Q: What does r²SCAN give for HfTa2Co3Zn6 [Cmm2]?
A: The volume per atom is 14.0 A^3/atom.